First-principles data

Task: estimate the DFT (r2SCAN) result for InGa5As6 (space group P31m).
Answer: mean electron effective mass 0.05 electron masses

Task: estimate the DFT (r2SCAN) result for MgCaPO4F (space group C2/c) ([100], [010] shear strain component = +3.38%).
Answer: static dielectric constant 10.8

Q: What does GFN1-xTB (tight binding) give for GeSi3 (space group P-6m2)?
A: The volume is 22.6 Å³ per atom.

Task: estimate the DFT (r2SCAN) result for ScCdS2 (space group R-3m) (same cell size and shape as MgScS2) (remark: without LO-TO splitting).
Answer: highest zone-center phonon frequency 325 cm⁻¹